Within r2SCAN, the (110) surface plane of GaCoSc$_{2}$ (P4/mmm) is found to have an E$_{vac}$ − E$_{F}$ of 3.91 eV.
The (010) surface plane of ZnPd$_{2}$Si (P2$_{1}$) was studied in r2SCAN, where its γ$_{surf}$ equals 1.20 J/m².